Computed values

At the r²SCAN+U level, Ac3NpO7 (Cmcm) shows a volume of 17.6 Å³/atom.
According to r²SCAN + SOC, Sr2AlSiP (P21/m) has a r2SCAN gap with the coupling of 0.44 eV.
According to r²SCAN, CaMn6Ge6 (P6/mmm) has a unscreened plasma energy of free electrons of 3.27 eV, a least unscreened plasma energy over polarisations of 2.97 eV, a lowest plasmon of 17.45 eV, a sunlight absorbed by an opaque piece of 47 %, a daylight through a 10 nm film of 23 % and a width of hyperbolic range of 0.00 eV.
According to HSE, Rb3Bi2PaO9 (P-3m1) has a calculated band gap of 0.93 eV.
At the r²SCAN level, Y11Co4Al9 (Cmmm) shows a resistivity times mean free path along worst axis of 103 ×10⁻¹⁶ Ω m².
At the r²SCAN+U+rVV10 level, RbCuCoCl5 (P1) shows a nearest neighbours (Co–Cl) of 2.25 Å, a nearest neighbours (Cu–Cl) of 2.27 Å and a nearest neighbours (Rb–Cl) of 3.23 Å.
According to r²SCAN, Zr6PtAl2 (P-62m) has an electrons per atom (filled shells, Zr 4d) of 3.0, a band centre from the Fermi level (filled shells, Zr 4d) of -1.49 eV, an electrons per atom (filled shells, Pt 5d) of 8.8, a band centre from the Fermi level (filled shells, Pt 5d) of -4.39 eV, an electrons per atom (filled shells, Al 3p) of 2.4 and a band centre from the Fermi level (filled shells, Al 3p) of -1.92 eV.
According to r²SCAN, SrPt3In6 (P2_1/m) has a states at Fermi level with spin-orbit coupling of 0.42 per eV per atom.